Heusler ScPd$_{2}$Sn (space group Fm$\bar{3}$m, No. 225), +3% strain along the [001] axis, no transverse cell relaxation by rev-vdW-DF2 → density of states within about 0.2 eV of the Fermi level 0.526 states/eV per atom, mean Fermi velocity 4.795 10⁵ m/s, energy relative to the unstrained cell 6.655 meV/atom, uniaxial stress, positive in tension 3.791 GPa
Si3GeSn2 (space group P3m1) by PBEsol → density of states within about 0.2 eV of the Fermi level 0.028 states/eV per atom, shear modulus (Hill average) 40.92 GPa, Young's modulus (Hill average) 101.6 GPa, elastic constant C11 124.4 GPa, elastic constant C12 38.31 GPa, elastic constant C13 32.01 GPa
Lu$_{2}$PtAl$_{3}$ (space group R$\bar{3}$m, No. 166), constrained to the La$_{2}$PtAl$_{3}$ lattice by BEEF-vdW → density of states within about 0.2 eV of the Fermi level 0.602 states/eV per atom
LaScNi$_{2}$Ga$_{2}$ (space group P$\bar{3}$m1, No. 164) by SOGGA → density of states within about 0.2 eV of the Fermi level 0.775 states/eV per atom